Calculated properties

We ran PBEsol on HSE06+D3(BJ) geometries on an O vacancy (charge +2; 3.1 Å into the amorphous HfO2 from the interface; nearest its centre are Hf at 2.1 Å, Hf at 2.2 Å and O at 2.2 Å) in a stack of amorphous HfO2/monolayer MoS2 stack (remark: atoms' shifts narrowly missed their lab check; one small model of the interface) and found that its initial-state Hf 4f binding-energy shift caused by the defect (one atom 2.1 Å from the defect's centre) is 0.70 eV, its initial-state Hf 4f binding-energy shift caused by the defect (one atom 2.2 Å from the defect's centre) is 0.75 eV, its initial-state O 1s binding-energy shift caused by the defect (one atom 2.2 Å from the defect's centre) is 0.87 eV, its initial-state O 1s binding-energy shift caused by the defect (one atom 2.3 Å from the defect's centre) is 0.81 eV, its initial-state O 1s binding-energy shift caused by the defect (one atom 2.5 Å from the defect's centre) is 0.66 eV and its initial-state Hf 4f binding-energy shift caused by the defect (one atom 2.6 Å from the defect's centre) is 0.30 eV.